Computed values

With TASK, we obtain for Cl substituting for O (4-fold site) in MgCuVO4 (Cmcm) (1 in 16) a total magnetic moment per cell of 0.981 μB and a largest local spin magnetic moment μ_spin of 1.056 μB.

With GGA-PBEsol, we obtain for Mo-site Ta in Rb2MoOBr5 (I4mm) (on 1 of 4 sublattice sites) a total magnetic moment per cell of 3 μB and a largest local spin magnetic moment μ_spin of 0.437 μB.

Calculations on Pt substituting for In in CdIn2O4 (I41/amd) (1 in 8) with AM05 (remark: doubtful) yield a total magnetic moment per cell of 0.221 μB and a largest local spin magnetic moment μ_spin of 0.080 μB.

Calculations on Al substituting for Sn in Cd2HfSnO6 (R3) (1 in 4) with GGA-PBEsol (remark: doubtful: the moment doesn't fit the electron count, so bands are partly filled on this k-mesh) yield a total magnetic moment per cell of 0.849 μB and a largest local spin magnetic moment μ_spin of 0.083 μB.

With r²SCAN, we obtain for Cu substituting for Cd (site 3 of 4) in Cd4HgZnSe6 (P3m1) (1 in 16) (remark: doubtful: the moment doesn't fit the electron count, so bands are partly filled on this k-mesh) a total magnetic moment per cell of 0.556 μB and a largest local spin magnetic moment μ_spin of 0.187 μB.

With BEEF-vdW, we obtain for Al-site Sn (site 1 of 2) in zinc aluminum selenide Zn3Al2Se6 (R3) (on 1 of 8 sublattice sites) a total magnetic moment per cell of 0.998 μB and a largest local spin magnetic moment μ_spin of 0.178 μB.

With GGA-PBEsol, we obtain for a neutral O vacancy (site 4 of 8) in Ti3SiO8 (Pm) (24-atom cell) a total magnetic moment per cell of 2 μB and a largest local spin magnetic moment μ_spin of 0.408 μB.

Calculations on Sc-site Mn in uranium scandium sulfide UScS3 (Cmcm) (on 1 of 6 sublattice sites) with HSE yield a total magnetic moment per cell of 21.49 μB and a largest local spin magnetic moment μ_spin of 4.220 μB.

With r²SCAN, we obtain for Ru-site Cr in B20 RuGe (P213) (on 1 of 16 sublattice sites) a total magnetic moment per cell of 2.079 μB and a largest local spin magnetic moment μ_spin of 2.975 μB.

With r²SCAN, we obtain for Pb substituting for Li in LiTaF6 (R-3) (1 in 4) a total magnetic moment per cell of 1 μB and a largest local spin magnetic moment μ_spin of 0.268 μB.

Calculations on S-site As (site 3 of 3) in lanthanum copper tin sulfide La3CuSnS7 (P63) (on 1 of 28 sublattice sites) with r²SCAN yield a total magnetic moment per cell of 1 μB and a largest local spin magnetic moment μ_spin of 0.269 μB.

With N12, we obtain for a neutral missing Na atom in sodium calcium cobalt hydride NaCaCoH6 (F-43m) (36 atoms/cell) a total magnetic moment per cell of 1 μB and a largest local spin magnetic moment μ_spin of 0.266 μB.

Calculations on neutral Pb on the Se site (site 4 of 4) in magnesium lead selenide MgPb2Se3 (P-3m1) (48 atoms/cell) with GGA-PBEsol (remark: doubtful) yield a total magnetic moment per cell of 0.333 μB and a largest local spin magnetic moment μ_spin of 0.092 μB.

With DFT-LDA, we obtain for W-site Zr (site 2 of 2) in γ-WO3 (on 1 of 8 sublattice sites) (remark: doubtful: the moment doesn't fit the electron count, so bands are partly filled on this k-mesh) a total magnetic moment per cell of 1.333 μB and a largest local spin magnetic moment μ_spin of 0.159 μB.

Calculations on a neutral missing Al atom (site 3 of 5) in ordered In0.125Al0.875N (Cm) (32 atoms/cell) with GGA-PBEsol yield a total magnetic moment per cell of 1.008 μB and a largest local spin magnetic moment μ_spin of 0.470 μB.

Calculations on Co substituting for Hg in Cu2HgSnTe4 (I-42m) (1 in 4) with r2SCAN+rVV10 (remark: doubtful: the moment doesn't fit the electron count, so bands are partly filled on this k-mesh) yield a total magnetic moment per cell of 2.74 μB and a largest local spin magnetic moment μ_spin of 2.253 μB.